Calculated properties

According to MACE-MPA-0 (machine-learned potential), a neutral B interstitial in ZrMnRh2 [P4/mmm] (32-atom cell, from the pure elements) (remark: not the ground state) has an E_form of 0.61 eV.
According to DFT (PBEsol), a neutral Ru-on-Al antisite defect (8-fold site) in Al3CoRu2 [P4/nmm] (pure-element reservoirs, 24-atom supercell) has an E_form of 2.17 eV.
According to MACE-MPA-0 (machine-learned potential), a neutral Ni vacancy in Al4NiPt3 [P4/mmm] (pure-element reservoirs, 32-atom supercell) (remark: doubtful: it relaxed to a cell whose proportions differ from the given one's by over 8%) has an E_form of 1.01 eV.
At the r2SCAN+SOC level, a neutral Pt vacancy (site 1 of 3) in Y2RhPt5 [Pbam] (32-atom cell, from the pure elements) (remark: doubtful: it includes the strain energy of another functional's geometry) shows an E_form of 1.68 eV.
According to HSE06 hybrid DFT, a neutral P interstitial in NiAs-type AlP [P63/mmc] (48-atom cell, P-rich) (remark: doubtful: it includes the strain energy of another functional's geometry) has an E_form of 2.37 eV.
At the r2SCAN meta-GGA level, a neutral Te vacancy in Ge2SeTe [R3m] (pure-element reservoirs, 28-atom supercell) (remark: doubtful: it includes the strain energy of another functional's geometry) shows an E_form of 2.50 eV.
At the MACE-MPA-0 (machine-learned potential) level, a neutral Se vacancy (site 3 of 3) in Pb7Se5Te2 [C2/m] (pure-element reservoirs, 42-atom supercell) shows an E_form of 1.74 eV.
At the optPBE-vdW level, the neutral Bi self-interstitial in Bi2SnLa [P4/mmm] (pure-element reservoirs, 32-atom supercell) (remark: doubtful: it includes the strain energy of another functional's geometry) shows an E_form of 2.15 eV.
At the MS-B86bl level, a neutral Al vacancy (13-fold site) in Co3CuAl4 [P4/mmm] (32-atom cell, from the pure elements) (remark: doubtful: it includes the strain energy of another functional's geometry) shows an E_form of 2.46 eV.
At the r2SCAN meta-GGA level, a neutral Ga vacancy (site 1 of 3) in Ga4Ni3CoY2 [P-4m2] (pure-element reservoirs, 30-atom supercell) shows an E_form of 1.75 eV.
According to BEEF-vdW, a neutral N vacancy (site 3 of 3) in Cr3WNb4N4 [Amm2] (pure-element reservoirs, 24-atom supercell) (remark: doubtful: it includes the strain energy of another functional's geometry) has an E_form of 2.37 eV.
At the HSE06 hybrid DFT level, a neutral Nb vacancy in IrNbTa2 [P4_2/mmc] (pure-element reservoirs, 32-atom supercell) (remark: doubtful: it includes the strain energy of another functional's geometry) shows an E_form of 3.98 eV.
According to DFT-LDA, a neutral H interstitial in TiTe2 [P63mc] (24-atom cell, Te-rich) (remark: doubtful: it includes the strain energy of another functional's geometry) has an E_form of 0.46 eV.
According to DFT (PBEsol), a neutral O interstitial in B6PAs3Sb2 [P3m1] (pure-element reservoirs, 48-atom supercell) has an E_form of -1.98 eV.
At the r2SCAN+D3(BJ) level, a neutral P vacancy (site 2 of 2) in Ga7P6As [R3] (pure-element reservoirs, 28-atom supercell) (remark: doubtful: it includes the strain energy of another functional's geometry) shows an E_form of 4.18 eV.
According to WC, a neutral H interstitial in Ag5Pt3 [R-3m] (32-atom host supercell, Pt-rich regime) (remark: doubtful: it includes the strain energy of another functional's geometry) has an E_form of -0.36 eV.
At the HSE06 hybrid DFT level, a neutral O vacancy in Nb4BaLi3O12 [Im-3] (pure-element reservoirs, 40-atom supercell) (remark: doubtful: it includes the strain energy of another functional's geometry) shows an E_form of 6.17 eV.
At the r2SCAN meta-GGA level, a neutral F vacancy (5-fold site) in Rb2GeF6 [P63mc] (36-atom cell, from the pure elements) shows an E_form of 5.38 eV.
At the SevenNet-l3i5 (machine-learned potential) level, a neutral O vacancy in RuZrBa2O6 [Fm-3m] (pure-element reservoirs, 30-atom supercell) shows an E_form of 4.13 eV.
According to PET-MAD-S 1.6 (machine-learned potential), a neutral Si-on-Ge antisite defect in SiGe [Pmmn] (32-atom host supercell, Ge-rich regime) has an E_form of -0.04 eV.
At the MACE-MPA-0 (machine-learned potential) level, a neutral Ru vacancy in RuCl2Br [Cc] (pure-element reservoirs, 32-atom supercell) (remark: doubtful: it includes the strain energy of another functional's geometry) shows an E_form of 1.24 eV.
According to PET-MAD-S 1.6 (machine-learned potential), a neutral In vacancy (site 4 of 5) in GaIn7As7Sb [Cm] (pure-element reservoirs, 32-atom supercell) has an E_form of 3.52 eV.
At the PET-OMat-S (machine-learned potential) level, a neutral Sn vacancy (14-fold site) in martensitic SnCo2Nb (pure-element reservoirs, 32-atom supercell) shows an E_form of 2.30 eV.
According to r2SCAN+SOC, a neutral Li interstitial in Ga2NP [Cm] (pure-element reservoirs, 24-atom supercell) (remark: doubtful: it includes the strain energy of another functional's geometry) has an E_form of 0.53 eV.